Simulation summary

GaAs (F-43m), interstitial Ni at the core of the 90° Shockley partial dislocation with As core atoms, Burgers vector 1/6⟨112⟩, line along ⟨110⟩, glide plane (111), core structure: glide set, with the double-period reconstruction, one defect per 16.0 Å of line; r2SCAN; d<sub>min</sub>(Ni–X) in bulk, X = any neighboring atom, charge state 0: 2.39 Å; net charge on the nickel atom from Löwdin population analysis, for the bulk defect with total charge 0: 0.48 e; V<sub>rel</sub> in bulk (charge state 0): 7.4 Å³